r²SCAN run on α-trisilicon tetranitride finished: temperature derivative of thermal pressure in the a direction at 300 K = 0.82 MPa/K, thermal pressure coefficient along the b axis at 300 K = 0.82 MPa/K, temperature derivative of thermal pressure in the c direction at 300 K = 0.87 MPa/K
r2SCAN+U run on MnScO3 in P63cm finished: temperature derivative of thermal pressure in the a direction at 300 K = 3.9 MPa/K, thermal pressure coefficient along the b axis at 300 K = 3.9 MPa/K, temperature derivative of thermal pressure in the c direction at 300 K = 4.2 MPa/K